Mn2PCl (P3m1), spins alternating (0001) planes | RPBE+U | total magnetic moment per atom: 0.22 μ_B/atom
Tl2NiZrTe4 (I-42m) | PBEsol | total magnetic moment per atom: 0.15 μ_B/atom
Heusler MnNi2Ge (Fm-3m) | PBE | total magnetic moment per atom: 0.98 μ_B/atom
Sr2RuSnO6 (P4/mmm), at 5 GPa | PBEsol | total magnetic moment per atom: 0.00 μ_B/atom
MnFeAlAs (P21), +2% uniaxial strain along [100], other dimensions held | LAK | total magnetic moment per atom: 1.15 μ_B/atom
Er2CuAl3 (R-3m), uniaxial strain ε = -1.6% along [0001] | LDA | total magnetic moment per atom: 0.81 μ_B/atom
Ni2Cu (I4/mmm), biaxially strained by -1% in the (001) plane | PBEsol | total magnetic moment per atom: 0.31 μ_B/atom
TaVSe5 (I4mm) | PBEsol | total magnetic moment per atom: 0.02 μ_B/atom
L12 Fe3Pt (Pm-3m), at 3 GPa | AM05 | total magnetic moment per atom: 2.03 μ_B/atom; vs experimental value: Fe3Pt (Cu3Au (L1_2) type, ordered, Pm-3m) at ambient pressure: saturation moment per atom = 2.2 μB (extrapolated to 0 K, magnetization)
Co3NiCu3Ag (P-6m2) | LAK | total magnetic moment per atom: 0.78 μ_B/atom
BaSrRu2O6 (Imm2) | AM05 | total magnetic moment per atom: 0.32 μ_B/atom
Mn2CuAl (Pmmm), +0.75% shear strain between [010] and [100] | PBE+rVV10L | total magnetic moment per atom: 1.35 μ_B/atom